Computed values

When V3AlKO8 in Cm (temperature: 300) is calculated with r2SCAN+U (remark: without scattering by spins), the lattice thermal conductivity in its best direction at 300 K by the Boltzmann equation in r2SCAN+U is 9.70 W/(m K), the mean lattice thermal conductivity with one isotope of each element at 300 K by the Boltzmann equation in r2SCAN+U is 6.01 W/(m K), the lattice thermal conductivity along a at 300 K by the Boltzmann equation in r2SCAN+U is 3.86 W/(m K), the lattice thermal conductivity along b at 300 K by the Boltzmann equation in r2SCAN+U is 9.70 W/(m K) and the lattice thermal conductivity along c at 300 K by the Boltzmann equation in r2SCAN+U is 4.40 W/(m K).
We ran r2SCAN+rVV10 on a (100) slab of strontium tungsten oxide in I41/amd and found that its surface energy is 0.48 J/m².
When HgAg2GeTe4 in I-4 is calculated with Meep, on r2SCAN+rVV10 with the gap of HSE06, the wire-grid extinction ratio at 365 nm is 18.4 dB and the wire-grid transmittance at 365 nm is 70 %.
We ran r2SCAN meta-GGA on HfTi3Sn6O20 in Cmmm and found that its density is 6.43 g/cm³, its energy above competing phases is 31 meV/atom and its cohesive energy is 5.67 eV/atom.
We ran r2SCAN meta-GGA on HfBe2O4 in C222 and found that its formation energy is -3.03 eV per atom.
When La2RhIrO6 in C2/m is calculated with r2SCAN meta-GGA, the magnetic moment is 0.00 μB per atom.
We ran r2SCAN meta-GGA on Cu3GeO4 in R3m and found that its formation energy is -0.96 eV per atom.
When NbMgB4 in P6/mmm is calculated with r2SCAN meta-GGA, the shear modulus is 154 GPa and the Young's modulus is 369 GPa.
We ran r2SCAN+rVV10 on ordered BeTe0.8S0.2 in P21 and found that its magnetic moment is 0.00 μB per atom.
We ran r2SCAN+U with the gap of HSE06, with independent particles on copper(II) pyrovanadate in P21/c (gap: HSE06, wavelength: 193, period: 100, width: 30, height: 150) and found that its film's refractive index n at 193 nm is 2.45 and its film's extinction coefficient k at 193 nm is 1.30.
When a (301) slab of Rh6La4O19 in I23 is calculated with r2SCAN meta-GGA, the surface energy is 1.27 J/m².
When a (101) slab of WNbGeSi3 in P4mm is calculated with r2SCAN meta-GGA, the surface energy is 2.04 J/m².
When antiperovskite BiSr3N is calculated with r2SCAN meta-GGA, the volume is 28.5 Å³ per atom.
We ran r2SCAN+rVV10 on mercury indium selenide in Fd-3m and found that its shear modulus is 17 GPa and its Young's modulus is 46 GPa.
We ran r2SCAN, of the electrons alone, at long wavelengths on ZrRaO3 in Pm-3m and found that its birefringence is 0.000 and its refractive index is 2.135.
When Cs6K4Pd3Pt2C10 in P1 is calculated with r2SCAN meta-GGA, the density is 4.32 g/cm³, the energy above competing phases is 22 meV/atom and the cohesive energy is 4.38 eV/atom.
When zinc diarsenide in C2221 is calculated with r2SCAN meta-GGA, the density is 4.91 g/cm³ and the cohesive energy is 2.58 eV/atom. When ZnAs2 (monoclinic, P21/c) is measured, the density is 4.94 g/cm³.
We ran r2SCAN meta-GGA on Ti2SiN in P63/mmc (spin-orbit: if heavy) and found that its resistivity at 300 K of a square wire 8 nm wide in r2SCAN, with any correction for spin-orbit coupling is 17.5 μΩ cm.
When Ta2N3 in P-4m2 is calculated with r2SCAN+rVV10, the density is 13.21 g/cm³, the energy above competing phases is 6 meV/atom, the cohesive energy is 7.55 eV/atom and the states at Fermi level is 0.20 per eV per atom.
When a (010) slab of CrB-type strontium monogermanide is calculated with r2SCAN+rVV10, the work function is 1.99 eV.
When CaSiAs2 in Pna21 is calculated with r2SCAN, of the electrons alone, at long wavelengths, the birefringence is 0.335 and the refractive index is 3.066.
We ran r2SCAN meta-GGA on Zr6Os2Ir in I4/mmm and found that its density is 10.76 g/cm³, its energy above competing phases is 67 meV/atom, its cohesive energy is 6.83 eV/atom and its states at Fermi level is 0.83 per eV per atom.
When ZrScLaBaO6 in C2/m is calculated with r2SCAN meta-GGA, the formation energy is -3.68 eV per atom.
We ran r2SCAN meta-GGA on GaCoMo in F-43m and found that its shear modulus is 98 GPa and its Young's modulus is 253 GPa.